DFT results

Formula & Space group & Case & Method & Remark & Work function Φ [eV] \\
\hline
MgY2Sc & P4mm & (110) surface, 12.4 Å film & r2SCAN+D3(BJ)-ATM & - & 3.20 \\
Mn2Ni4Zn3 & C2/m & (100) surface, 11.2 Å film & GGA-PBEsol & - & 4.17 \\
TaSn2SSe5 & Cm & sheet, 1 layer & r2SCAN+D3(BJ)-ATM & doubtful & 5.34 \\
tetragonal Co$_3$PdNi$_2$ & P4/mmm, No. 123 & (101)-oriented surface, thickness t = 7.3 Å & HSE & - & 4.29 \\
orthorhombic CaIrGa$_4$ & Pmma, No. 51 & (001)-oriented surface, thickness t = 20.7 Å & r2SCAN+SOC & - & 3.34 \\
L12 UIr$_3$ & - & (111)-oriented surface, thickness t = 4.6 Å & MVS & - & 3.82 \\
orthorhombic Ag$_4$CuIn & Amm2, No. 38 & (010)-oriented surface, thickness t = 8.8 Å & MS-PBEl & - & 3.94 \\
orthorhombic SrPd$_2$Sb & Pnma, No. 62 & (010)-oriented surface, thickness t = 10.6 Å & r²SCAN & - & 3.61 \\
LaIrIn2 & Cmcm & (010) surface, 10.2 Å film & r2SCAN+SOC & - & 3.10 \\
Hf4GeSi & P4/mcc & (101) surface, 10.2 Å film & HSE & - & 3.44 \\
monoclinic SbVS$_4$ & C2/m, No. 12 & 2D form, 2-layer slab & r2SCAN+rVV10 & - & 6.21 \\
orthorhombic NbRhNi & Amm2, No. 38 & (010)-oriented surface, thickness t = 7.2 Å & HSE & - & 4.20 \\